Simulation summary

Calculations on Pb3CdSe4 (R-3m) with r2SCAN+rVV10 yield a directionally averaged hole effective mass (harmonic mean) of 0.258 m_0, an isotropic shear modulus μ (Hill approximation) of 24.56 GPa, an E_Hill of 64.65 GPa, an elastic modulus C11 of 87.28 GPa and an elastic modulus C12 of 43.24 GPa.
Calculations on HgCd4Te5 (R3m) with r2SCAN+rVV10 yield a directionally averaged hole effective mass (harmonic mean) of 0.147 m_0.
With DFT (r2SCAN), we obtain for β-Li3N (P63/mmc) (+4.5% shear strain between [11-20] and [1-100]) a directionally averaged hole effective mass (harmonic mean) of 1.121 m_0, a ΔE vs. the undeformed cell of 2.013 meV atom⁻¹ and a shear component of the stress tensor of 1.948 GPa.
With TASK, we obtain for ScPbIO6 (P312) a directionally averaged hole effective mass (harmonic mean) of 0.694 m_0.
Calculations on RbZn2Br5 (C2, monoclinic) (on the lattice of RbZn2I5) with SOGGA (remark: doubtful) yield a directionally averaged hole effective mass (harmonic mean) of 2.193 m_0.
With mTASK, we obtain for anorpiment (As2S3) (P-1) a directionally averaged hole effective mass (harmonic mean) of 1.292 m_0 and a median photon energy hν for optical transitions of 6.672 eV.
Calculations on SiH2Br2 (C2/c, monoclinic) (at 4 GPa) with HISS (remark: doubtful) yield a directionally averaged hole effective mass (harmonic mean) of 1.468 m_0.
With DFT-PBEsol, we obtain for NaLiZnTe2 (P3m1) (-1.5% biaxial strain in the (0001) plane) a directionally averaged hole effective mass (harmonic mean) of 0.375 m_0, a ΔE vs. the undeformed cell of 2.859 meV atom⁻¹ and an avg. in-plane stress (+ = tension) of -1.116 GPa.